Fr2RbK3H6 [Cm]
functional: r²SCAN
wavenumber of the lowest-lying optical phonon at the Brillouin zone centre (negative if imaginary): 30.37 cm-1
mean clamped-ion dielectric constant: 2.859
orientationally averaged refractive index in the long-wavelength limit: 1.691

MoC [No. 63], at 4 GPa
functional: PET-OMAD-S (machine-learned potential)
wavenumber of the lowest-lying optical phonon at the Brillouin zone centre (negative if imaginary): 98.52 cm-1

alpha-AgGaO2, -2% uniaxial strain along [0001]
functional: r²SCAN
wavenumber of the lowest-lying optical phonon at the Brillouin zone centre (negative if imaginary): 84.24 cm-1

Cd3PbTe4 [No. 25]
functional: r²SCAN
wavenumber of the lowest-lying optical phonon at the Brillouin zone centre (negative if imaginary): 16.79 cm-1

ordered Ge0.25Si0.75 [No. 166]
functional: r²SCAN
wavenumber of the lowest-lying optical phonon at the Brillouin zone centre (negative if imaginary): 72.54 cm-1

LiHfPdAl [F-43m]
functional: GGA-PBEsol
wavenumber of the lowest-lying optical phonon at the Brillouin zone centre (negative if imaginary): 168.7 cm-1
mean clamped-ion dielectric constant: 20.02
orientationally averaged refractive index in the long-wavelength limit: 4.475
optical birefringence (extraordinary minus ordinary): 0.000

K2ScCl5 [No. 123]
functional: PET-OMat-S (machine-learned potential)
wavenumber of the lowest-lying optical phonon at the Brillouin zone centre (negative if imaginary): -35.03 cm-1

SrO2 [No. 15], at 5 GPa
functional: GGA-PBEsol
wavenumber of the lowest-lying optical phonon at the Brillouin zone centre (negative if imaginary): 43.43 cm-1

PbSe2 [No. 140], +0.75% uniaxial strain along [100]
functional: PET-OMAD-S (machine-learned potential)
wavenumber of the lowest-lying optical phonon at the Brillouin zone centre (negative if imaginary): -53.63 cm-1

ordered In0.5Ga0.5P [No. 156]
functional: r²SCAN
wavenumber of the lowest-lying optical phonon at the Brillouin zone centre (negative if imaginary): 65.36 cm-1
orientation-averaged phonon thermal conductivity at 300 K: 47.53 W/(m·K)
lattice thermal conductivity perpendicular to the c axis at 300 K: 48.91 W/(m·K)
κL along the c axis at 300 K: 44.76 W/(m·K)
directionally averaged lattice thermal conductivity at 300 K without isotope scattering: 48.78 W/(m·K)

Ta6AlSi [No. 200]
functional: GGA-PBEsol
wavenumber of the lowest-lying optical phonon at the Brillouin zone centre (negative if imaginary): -48.86 cm-1

Zn4SeSPo2 [No. 82]
functional: PET-MAD-S 1.6+D3(BJ) (machine-learned potential)
wavenumber of the lowest-lying optical phonon at the Brillouin zone centre (negative if imaginary): 50.60 cm-1

Cu5Si [No. 189]
functional: HSE
wavenumber of the lowest-lying optical phonon at the Brillouin zone centre (negative if imaginary): 108.5 cm-1

F [No. 166]
functional: LDA
wavenumber of the lowest-lying optical phonon at the Brillouin zone centre (negative if imaginary): 46.79 cm-1

LiPbTeF [No. 129], at 6 GPa
functional: GGA-PBEsol
wavenumber of the lowest-lying optical phonon at the Brillouin zone centre (negative if imaginary): 52.41 cm-1

Cd4Hg2S4TeSe [No. 1], +4.5% biaxial strain in the (001) plane
functional: MACE-MPA-0 (machine-learned potential)
wavenumber of the lowest-lying optical phonon at the Brillouin zone centre (negative if imaginary): 18.13 cm-1